compound; case; theory; remark; ΔE_v relative to wurtzite (anion alignment) [eV]; ΔE_c relative to wurtzite (anion-aligned) [eV]
layered hexagonal (held flat) Al0.75Sc0.25N with La on 8.33% of the cation sites; stress-free, one quasi-random Al32Sc12La4N48 cell; HSE06 on r2SCAN+rVV10 geometries; not checked against measurements; 0.70; -0.46
layered hexagonal GaN (layers constrained to be planar) with 41.7% of all cations replaced by Sc, exclusively in alternate basal planes; Ga28Sc20N48 supercell, zero stress; HSE06 on r2SCAN+rVV10 geometries; not checked against measurements; 1.08; -0.63